Computed values

Within DFT-r2SCAN, Cu replacing Rh (Cu_Rh) (9-fold site) in Ga6Rh4Y (space group P-6m2) (1 out of 12) is found to have a substitution energy E_sub of 1.34 eV.
Within DFT-r2SCAN, In substituting for Pb in Ti6Pb2O (space group P-3m1) (1 in 6) is found to have a substitution energy E_sub of -0.34 eV.
Within r²SCAN+rVV10, Au replacing Co (Au_Co) (next to 4 Al, 4 Co and 4 Ta) in Al3Co3NbTa (space group P4mm) (1 out of 12) (remark: doubtful: it includes the strain energy of another functional's geometry) is found to have a substitution energy E_sub of -0.06 eV.
Cl replacing O (Cl_O) (4-fold site) in perovskite TiLaO3 (space group Pnma) (1 out of 24) was studied in DFT-r2SCAN, where its substitution energy E_sub equals 5.22 eV.
F substituting for O in BaCuO2 (space group P4/mmm) (1 in 16) was studied in DFT-PBEsol (remark: doubtful), where its substitution energy E_sub equals -1.83 eV.
Mn replacing Fe (Mn_Fe) in PtIr2Fe (space group I-4m2) (1 out of 8) was studied in DFT-PBEsol, where its substitution energy E_sub equals -0.32 eV.
Cd substituting for In in Pd9In2Sb (space group P4/mmm) (1 in 8) was studied in DFT-PBEsol, where its substitution energy E_sub equals 0.86 eV.
Within DFT-HSE06, Al replacing Si (Al_Si) (site 1 of 2) in WNb3Si2C6 (space group P3m1) (1 out of 6) is found to have a substitution energy E_sub of -0.44 eV.
Vanadium replacing La in Cu2La2O5 (space group Pbam) (1 out of 8) was studied in DFT-HSE06 (remark: doubtful: it includes the strain energy of another functional's geometry), where its substitution energy E_sub equals 2.66 eV.
Al substituting for In in MgAg2InF7 (space group Imma) (1 in 4) was studied in PET-OMat-S (machine-learned potential), where its substitution energy E_sub equals -4.14 eV.
Cl replacing Te (Cl_Te) (site 1 of 4) in Mo3TiTe8 (space group Cm) (1 out of 16) was studied in PET-MAD-S 1.6 (machine-learned potential) (remark: doubtful: it includes the strain energy of another functional's geometry), where its substitution energy E_sub equals -1.43 eV.
Bi replacing Si (Bi_Si) in TiSi2 (space group P3_212) (1 out of 18) was studied in DFT-HSE06, where its substitution energy E_sub equals 2.08 eV.
Within DFT-r2SCAN, Zn replacing Al (Zn_Al) in AlGa3P2As2 (space group P-4m2) (1 out of 4) is found to have a substitution energy E_sub of 1.36 eV.
Within DFT (LDA), Cd replacing Sn (Cd_Sn) in Sn2Rh (space group I4/mcm) (1 out of 16) (remark: doubtful: it includes the strain energy of another functional's geometry) is found to have a substitution energy E_sub of 0.48 eV.
Within DFT-PBEsol, S replacing As (S_As) in wurtzite GaAs (1 out of 24) (remark: doubtful) is found to have a substitution energy E_sub of 0.07 eV.
Au replacing Ge (Au_Ge) in chalcopyrite CdGeAs2 (1 out of 8) was studied in DFT-HSE06 (remark: doubtful: it includes the strain energy of another functional's geometry), where its substitution energy E_sub equals 2.18 eV.